First-principles data

| formula | symmetry | system | functional | largest moment of an atom by PBEsol+U+V [μB] |
|---|---|---|---|---|
| Ni1 O4 P1 Tl1 | Pna2₁ | element: Ni | PBEsol+U+V (U and V by linear response) | 1.70 |
| manganese sulfate | Pmn2₁ | - | PBEsol+U+V (U and V by linear response) | 4.26 |